DFT results

r²SCAN+rVV10 predicts that Fm-3m TiN(100) on I4/mmm Sr2TiO4(001) has a shortest interatomic distance across the interface of 1.91 angstrom and a potential step due to the interface dipole of 1.36 eV.